Simulation summary

crystal & symmetry & case & functional & remark & result \\
\hline
MFM capacitor at V = 0 (film: Pca21 Hf0.5Zr0.5O2 (001), both electrodes: W (110)) & - & 8 cation planes thick, ordered alloy, bcc W strained to fit the film, abrupt single-domain model, polarization counted from cubic fluorite, with 1/2 H added for each outermost cation at its top interface, polarized toward the top interface, at the interface that the polarization points toward & r2SCAN+rVV10 & not checked against measurements & areal density of contacts from the film's H to the electrode's W 5.0 per nm²; shortest length of contacts from the film's H to the electrode's W 1.77 Å; mean length of contacts from the film's H to the electrode's W 1.84 Å; areal density of contacts from the film's O to the electrode's W 8.8 per nm²; shortest length of contacts from the film's O to the electrode's W 2.03 Å; mean length of contacts from the film's O to the electrode's W 2.12 Å \\
c-Si & - & pair made of a substitutional C impurity and a substitutional In impurity, most stable geometry for each charge state & DFT-r2SCAN & - & relaxation volume (charge -1, Fermi level at the valence band top) -12.6 Å³; relaxation volume (charge -1, Fermi level at the conduction band bottom) -9.8 Å³; slope of the formation energy with tensile biaxial strain in the (001) plane (charge -1, Fermi level at the valence band top) 96 meV/%; slope of the formation energy with tensile strain under uniaxial stress along [110] (charge -1, Fermi level at the valence band top, minimum over orientations) 36 meV/%; slope of the formation energy with tensile strain under uniaxial stress along [110] (charge -1, Fermi level at the valence band top, maximum over orientations) 54 meV/% \\
amorphous InGaZnO4 quenched at 270 K/ps & - & O atom (bonded to 3 Ga; 2.75 Å from the defect) at interstitial H (charge +1; as a hydroxyl; nearest metals Zn at 2.6 Å, In at 2.6 Å, In at 2.7 Å, Ga at 3.4 Å and Ga at 3.4 Å) & LAK on r2SCAN geometries & such values missed their lab check; a learned potential made the glass & quadrupole coupling C_Q of ¹⁷O 3.80 MHz \\
β-Si3N4(0001) with 6.0 Cl and 6.0 NH per nm² & - & band of the N-H stretch of weakly hydrogen-bonded NH bonded to two Si (9 modes per cell), 1.5 nm² surface cell & DFT-PBEsol & not checked against measurements; rough, from few k-points & infrared intensity (per cell, summed over both in-plane directions) 620 km/mol \\
reaction of the adsorbed tetramethylethylenediamine complex Ni(tmeda)Cl2 with adsorbed AlH(CH3)2 to yield the adsorbates Ni(tmeda)Cl and AlH(CH3)2Cl on NiAl(110) terminated by aluminum and nickel & - & tmeda: tetramethylethylenediamine & harmonic transition-state theory on rev-vdW-DF2 & this method missed its lab check on barriers; only an estimate, as no saddle converged; further bonds break past the saddle & log10 of the forward rate constant in s⁻¹ (200 °C, per site at unit coverages) 7.8; log10 of the forward rate constant in s⁻¹ (300 °C, per site at unit coverages) 8.4; log10 of the forward rate constant in s⁻¹ (400 °C, per site at unit coverages) 8.9; log10 of the backward rate constant in s⁻¹ (300 °C, per site at unit coverages) 4.2 \\
NiSi & Pnma & Mg migration by the vacancy mechanism, on Si's site, paired with a vacancy of Si, axes b < a < c & DFT-r2SCAN & not checked against measurements & solute-vacancy binding energy (positive if they attract) -0.01 eV \\
gas-phase ion-pair formation e⁻ + Zn(NHtBu) → Zn⁺ + NHtBu⁻ + e⁻ & - & - & ωB97M-V//ωB97X-D3(BJ) & not checked against measurements & thermochemical threshold energy at 0 K 9.43 eV \\
MoSi2-type Hf2Cu & I4/mmm, #139 & structure optimized with r2SCAN & r2SCAN + Boltzmann transport with a constant mean free path & this method missed its lab check; the bands' parts of the mean Hall coefficient nearly cancel, so unequal scattering could change even its sign & apparent carrier density from the size of the mean Hall coefficient at 295 K 72.8 ×10²² cm⁻³; Hall mobility at 295 K per nm of mean free path 0.0469 cm²/(V s) \\
wurtzite BeO alloyed with Mg at 25% of the cation sites & - & unstressed, disorder represented by a single Be36Mg12O48 quasirandom cell & r2SCAN+rVV10 & - & density 3.036 g/cm³; effective polar phonon frequency (perpendicular to c) 602 cm-1; effective polar phonon frequency (along c) 521 cm-1 \\
rutile (TiO2) & - & H at an interstitial site, charge 0, spin 1/2, about C1 symmetry, nucleus: O with 3 Ti at 1.89 to 2.05 Å, 2.05 Å from the atom with the most spin & DFT-HSE06 & - & isotropic ¹⁷O hyperfine coupling a 3.62 MHz; axial ¹⁷O hyperfine coupling b (A∥ = a + 2b) -1.76 MHz; net spin on the atom (in its Voronoi cell) 0.015 electrons; net s spin on the atom (in its PAW sphere) -0.001 electrons; net p spin on the atom (in its PAW sphere) -0.002 electrons \\
Ge–H bond cleavage in Ge(OH)3-H by F⁻ in aqueous solution & - & with 3 extra explicit water molecules and 1 M etchant, via an associative route & B3LYP-D4/C-PCM & this method missed its lab check; ωB97M-V's barriers for Ge and SiGe are far above those from measured etch rates & Gibbs energy rise at 25 °C (between the two points that set ωB97M-V's barrier) 153.4 kJ/mol \\
tetragonal Ru2Al3 & I4/mmm, #139 & randomly distributed Al vacancies, 10% of Al sites, equivalent to 6.0 per 100 total lattice sites & DFT-PBEsol & - & density 6.97 g/cm³; volume change from the perfect crystal with as many sites (uncertain by 0.5 points or more) -2.8 % \\